compound, case, functional, remark, ν̃_harm [1/cm]
(101) surface of α-cristobalite SiO2 with 4.9 Q³ silanols/nm², "gain peak (mostly the antisymmetric C-H stretch of CH3 bonded to C) in the infrared difference spectrum (after less before, reacting groups only, field normal to the surface, 20 cm-1 line width) of the step O-H* + Ru(EtCp)(dmpd) → O-Ru(dmpd)* + EtCpH (dmpd = 2,4-dimethylpentadienyl), 1.6 nm² cell", r2SCAN+rVV10, such values missed their lab check in r2SCAN+rVV10; the product may have lower forms, 3078